With r2SCAN meta-GGA, we obtain for NaP2S6Sc in Fdd2 (at 300 K) an a-axis κ_ph within one 100 nm crystallite of 0.60 W/m·K, a lattice thermal conductivity κ_L of an individual 100 nm crystallite along the b axis of 0.99 W/m·K and a grain-interior phonon thermal conductivity parallel to c at 100 nm grain size of 1.3 W/m·K.

With r2SCAN meta-GGA, we obtain for Na6WP4 in P63mc (at 600 K) an a-axis κ_ph within one 100 nm crystallite of 0.86 W/m·K, a lattice thermal conductivity κ_L of an individual 100 nm crystallite along the b axis of 0.86 W/m·K and a grain-interior phonon thermal conductivity parallel to c at 100 nm grain size of 1.0 W/m·K.

With r2SCAN meta-GGA, we obtain for CaN in C2/m (at 300 K) an a-axis κ_ph within one 100 nm crystallite of 3.0 W/m·K, a lattice thermal conductivity κ_L of an individual 100 nm crystallite along the b axis of 7.4 W/m·K and a grain-interior phonon thermal conductivity parallel to c at 100 nm grain size of 4.7 W/m·K.

Calculations on double perovskite La2MnNiO6 in P2_1/c (at 300 K) with r2SCAN+U yield an a-axis κ_ph within one 100 nm crystallite of 3.2 W/m·K, a lattice thermal conductivity κ_L of an individual 100 nm crystallite along the b axis of 3.1 W/m·K and a grain-interior phonon thermal conductivity parallel to c at 100 nm grain size of 2.8 W/m·K.